{"compound": "Pt3TeS5", "space_group": "Cm", "method": "r2SCAN+D3(BJ)", "shortest Pt nearest-neighbour distance [angstrom]": 2.363, "maximum first-shell bond length around platinum [angstrom]": 2.636}